At the PBEsol on HSE06 geometries level, a regular Si-Si bond with added F (charge +1; 0.6 Å into the Si from the interface; nearest its centre are Si at 0.6 Å, O at 1.3 Å and O at 1.9 Å) in a stack of model structure 3 for the SiO2-on-Si(001) system (remark: atoms' shifts narrowly missed their lab check; one small model of the interface; the passivant doesn't stay bonded at the defect; the named bond stays whole, and another breaks) shows an initial-state contribution to the defect-induced Si 2p binding-energy shift of an atom 3.2 Å from the defect's center of 1.06 eV, an initial-state contribution to the defect-induced Si 2p binding-energy shift of an atom 3.5 Å from the defect's center of 0.39 eV, an initial-state contribution to the defect-induced O 1s binding-energy shift of an atom 3.5 Å from the defect's center of 0.45 eV, an initial-state contribution to the defect-induced O 1s binding-energy shift of an atom 3.8 Å from the defect's center of 0.33 eV, an initial-state contribution to the defect-induced O 1s binding-energy shift of an atom 3.9 Å from the defect's center of 0.28 eV and an initial-state Si 2p core-electron binding energy shift (ΔCEBE) induced by the defect on one atom lying 4.2 Å from its centre, the lower in value of 2 classes at that radius of 0.45 eV.
At the PBEsol on HSE06 geometries level, a Si dangling bond (backed by three Si) (charge 0; spin moment 1 μB; 0.8 Å into the Si from the Si/SiO2 interface at the channel's upper face; nearest its centre are Si at 0.0 Å, Si at 2.3 Å and Si at 2.3 Å) in a stack of HfO2/SiO2 on Si(001) (model 2) (remark: atoms' shifts narrowly missed their lab check; one small model of the interface) shows an initial-state contribution to the defect-induced Si 2p binding-energy shift of an atom 0.0 Å from the defect's center of 0.17 eV, an initial-state Si 2p core-electron binding energy shift (ΔCEBE) induced by the defect on one atom lying 2.3 Å from its centre, the lower in value of 2 classes at that radius of -0.03 eV, an average initial-state Si 2p BE shift due to the defect for the 2 atoms in the higher-valued of 2 groups 2.3 Å from its center of 0.07 eV, an initial-state contribution to the defect-induced O 1s binding-energy shift of an atom 3.0 Å from the defect's center of -0.01 eV, a defect-induced Si 2p BE shift without final-state effects (mean of 2 atoms 3.4 Å from the defect center) of 0.04 eV and an initial-state contribution to the defect-induced Si 2p binding-energy shift of an atom 3.8 Å from the defect's center of 0.00 eV.